Computed values

| Crystal | Symmetry | System | Functional | Remark | Conduction band minimum below the vacuum level [eV] |
|---|---|---|---|---|---|
| SiBiTe3 | P-31m | atomically thin sheet, 1 ML | TASK | - | 3.22 |
| ordered In0.2Al0.8As0.6Sb0.4 | Imm2 | (010) slab, 8.4 Å slab | r2SCAN | - | 4.06 |
| ordered Ga0.8Al0.2As0.6Sb0.4 | R3m | (11-20) slab, 8.3 Å slab | PBEsol | - | 4.10 |
| ordered CdSe0.5Te0.5 | P4/nmm | (100) slab, 8.3 Å slab | r2SCAN+D4 | - | 3.75 |
| Tl2TiCl2Br4 | C2/m | (001) slab, 11.7 Å slab | vdW-DF2 | - | 5.32 |
| SrTa2O6 | P-31m | (11-20) slab, 10.6 Å slab | r2SCAN | - | 3.27 |
| GaAlSeS | P3m1 | sheet, 1 layer | LDA | doubtful | 3.64 |
| BiSb2GaSe6 | Cm | atomically thin sheet, 1 ML | HSE06 | doubtful | 4.93 |